Simulation summary

Hf4C3 [R-3m], (11-20) surface, 8.2 Å film | DFT-LDA (remark: doubtful: it includes the strain energy of another functional's geometry) | γ_surf: 3.44 J m⁻²
(10-10) Co2AuCuSn4 surface [P-3m1], d_slab = 10.5 Å | HISS (remark: doubtful: it includes the strain energy of another functional's geometry) | γ_surf: 1.17 J m⁻²
(010) Mn2ZrWO8 surface [Cmmm], d_slab = 3.5 Å | r²SCAN+rVV10 (remark: not the ground state) | γ_surf: 0.70 J m⁻²
barium magnesium fluoride (BaMgF4) [Cmc21], (010) surface, d_slab = 21.9 Å | HSE | γ_surf: 0.32 J m⁻²